Ibam Ba2ZnBi2(010) on I4/mmm SrO2(001) by r2SCAN+rVV10 → work of separation 1.13 J/m2, smallest cross-interface atomic separation 2.13 Å, interface dipole -0.884 eV
W(110) [Im-3m] on a monoclinic SrAl4O7(001) substrate by r2SCAN+rVV10 (remark: this method failed a lab check: work of separation) → work of separation 2.07 J/m2